Computed values

crystal	symmetry	theory	mean electron mass [m_e]
Cu2Au2Se7	P-1	r2SCAN+rVV10	0.60
SrLu₂O₄ (strontium lutetium oxide)	Pnma	r2SCAN	0.70
Rb₂NaIrH₆	Fm3̄m	r2SCAN	0.56
La₄N₂S₃	Pnnm	r2SCAN	1.00
NH₄AlCl₄	I4₁/a	r2SCAN+rVV10	0.44
BiCuO₂	P6₃/mmc	r2SCAN	0.44
Cs₂Rb₂RhO₄	C2/m	r2SCAN	7.20
Ca₆Si₂NH	P2₁/c	r2SCAN	0.38
BaCrO₃	C222₁	r2SCAN+U	39.00
MgTaNbO₆	P2₁2₁2	r2SCAN	15.00
C15H14Cl2N2O2	P-1	r2SCAN+rVV10	2.90
C₅H₇N₃	P2₁2₁2₁	r2SCAN+rVV10	4.00
YTiF₆	Immm	r2SCAN+U	3.90
C₁₀H₁₁N₃O₂S	Cc	r2SCAN+rVV10	4.40
Ra2ZnPuO6	Fm-3m	r2SCAN	9.80
CaPbBr4	C2/m	r2SCAN+rVV10	0.66